| Formula | Space group | Functional | Remark | Result |
|---|---|---|---|---|
| Zr4SiC2P | P-6m2 | DFT-PBEsol | without LO-TO splitting | ω_max(Γ) 536 cm^-1 |
| CsHgF | P4/nmm | PET-MAD-S 1.6 (machine-learned potential) | - | c44 3.73 GPa; Poisson's ratio ν_H in the Hill approximation 0.349; longitudinal sound speed in the polycrystalline material 2.024 km/s; transverse sound velocity v_t of the polycrystalline aggregate 0.976 km/s; Debye temperature (elastic) 106.1 K |